Computed values

| Crystal | Space group | Method | Remark | ΔH$_{f}$ [eV per atom] |
|---|---|---|---|---|
| InPtRu$_{2}$ | I4/mmm | PET-MAD-S 1.6 (machine-learned potential) | - | 0.1 |
| Ga$_{6}$Se$_{5}$S | Cm | DFT (LDA) | - | -0.6 |
| La3C | R-3m | MACE-MPA-0 (machine-learned potential) | - | -0.1 |
| ZnTl$_{2}$GeS$_{4}$ | I$\bar{4}$2m | SCAN+rVV10 | - | -0.6 |
| YScAuAg | F-43m | PET-OMat-S (machine-learned potential) | - | -0.6 |
| CaRb$_{2}$ClI$_{3}$ | Immm | DFT-r2SCAN | - | -2.1 |
| WSc$_{2}$C$_{2}$ | C2/c | optB88-vdW | doubtful: it includes the strain energy of another functional's geometry | -0.6 |
| InZnAsSe | R3m | DFT-HSE06 | - | -0.6 |
| PtTiHfS$_{6}$ | P3m1 | BEEF-vdW | - | -1.1 |
| Al$_{2}$CuAg | R3m | DFT-HSE06 | - | -0.1 |
| TiZr$_{2}$HfO$_{8}$ | P$\bar{4}$2m | DFT-r2SCAN | - | -3.6 |
| Zr$_{2}$VSe$_{6}$ | P$\bar{3}$1m | BEEF-vdW | - | -1.1 |
| Ta$_{3}$AsP$_{2}$ | Fdd2 | GAM | - | -0.5 |
| GaHf$_{2}$C | P6$_{3}$/mmc | DFT-PBEsol | - | -0.8 |
| PdSnTe$_{3}$S | Cm | r2SCAN+D3(BJ) | doubtful | -0.2 |
| Ta$_{2}$WS$_{5}$Te | P3m1 | rVV10 | - | -0.9 |